First-principles data

Co3Ni (space group Pmm2) was studied in r2SCAN meta-GGA, where its occupation n_3d per Co atom equals 7.8, its centre of gravity of the occupied Co 3d states with respect to the Fermi energy equals -2.80 eV, its occupation n_3d per Ni atom equals 8.8 and its centre of gravity of the occupied Ni 3d states with respect to the Fermi energy equals -2.48 eV. Cs2LiGdI6 (space group Fm-3m) was studied in r2SCAN+rVV10, where its Vzz at the Cs nucleus equals 0.00 ×10²¹ V/m², its Vzz at the Li nucleus equals 0.00 ×10²¹ V/m², its Vzz at the Gd nucleus equals 0.00 ×10²¹ V/m², its Vzz at the I nucleus equals 14.4 ×10²¹ V/m², its I-site field-gradient asymmetry parameter equals 0.00 and its absolute value of eQV_zz/h at the iodine nucleus equals 240 MHz. SrPtZn11 (space group C2/m) was studied in r2SCAN meta-GGA, where its lightness in the CIE L*a*b* color space equals 86, its CIELAB a* (+ red, − green) equals 1, its color parameter b* equals 2 and its C*ab equals 2. Fr2GeAs2 (space group Ibam) was studied in r2SCAN+rVV10, where its barycentre of the filled part of the As 4p band referenced to the valence band edge Ev equals -1.87 eV. Within r2SCAN+U shifted to the HSE06 gap, CoV5(PO4)6 (space group P1) is found to have a calculated E_onset − Eg of 0.01 eV, a lowest photon energy with direct absorption coefficient α_dir ≥ 10 μm⁻¹ of 0.72 eV, an absorption coefficient at 589 nm from direct transitions of 3.7 per μm and a maximum theoretical PV efficiency for a 0.5-micrometer-thick absorber (direct absorption only) of 17.1 %. Within r2SCAN meta-GGA, Nb2CoGa3 (space group P63/mmc) is found to have an elastic stiffness C11 of 301 GPa, an elastic stiffness C12 of 111 GPa, an elastic stiffness C13 of 105 GPa, an elastic stiffness C33 of 318 GPa and an elastic stiffness C44 of 116 GPa. Within r2SCAN meta-GGA, Ca3Ni2Ge3 (space group Cmcm) is found to have a lightness in the CIE L*a*b* color space of 74, a CIELAB a* (+ red, − green) of 1, a color parameter b* of 4 and a C*ab of 4. ScCo3B2 (space group P6/mmm) was studied in r2SCAN meta-GGA, where its bulk modulus K equals 226 GPa. Nb5ZnSn3 (space group P63/mcm) was studied in r2SCAN meta-GGA, where its formation energy per atom equals -0.21 eV atom⁻¹. Within r2SCAN meta-GGA, Mn2CuGa4 (space group I4/mmm) (remark: metallic, and in good metals electrons carry most of the heat) is found to have a B/G of 3.26, a vl of 4.28 km/s, a transverse elastic wave velocity vt of 2.00 km/s, an average acoustic velocity of 2.25 km/s, a Debye temperature of 271 K and a κ_min of 0.76 W/(m·K). K2TlMnBr6 (space group P-1) was studied in r2SCAN+U+rVV10, where its me* (DOS) equals 1.7 m₀, its electron effective density of states (Nc) at room temperature equals 5.5e+19 cm^-3, its energy separation to the next conduction band of the same spin equals 0.02 eV, its hole effective mass equals 2.4 m₀, its density-of-states mass md* for holes equals 2.7 m₀ and its effective valence band density of states (300 K) equals 1.1e+20 cm^-3. Zn6InGa6 (space group Immm) was studied in r2SCAN meta-GGA, where its Zn-3d N(EF) per eV per Zn atom equals 0.013, its In-5s N(EF) per eV per In atom equals 0.15, its In-5p N(EF) per eV per In atom equals 0.19, its Ga-4s N(EF) per eV per Ga atom equals 0.11 and its Ga-4p N(EF) per eV per Ga atom equals 0.33. CrFeNi2 (space group P4/mmm) was studied in r2SCAN meta-GGA, where its mean Cr Bader volume equals 10.6 Å3, its mean Fe Bader volume equals 10.7 Å3 and its mean Ni Bader volume equals 12.1 Å3. Within r2SCAN meta-GGA, SiO2 (space group I-4) is found to have a nearest-neighbour Si–O distance of 1.61 Å. K4Mn3SnCl12 (space group Im-3m) was studied in r2SCAN+U+rVV10, where its volume equals 26.9 Å³/atom. Ba2Pd12Si7 (space group P-6) was studied in r2SCAN meta-GGA, where its bulk resistivity times mean free path along the axis where the product is largest equals 35.4 ×10⁻¹⁶ Ω m².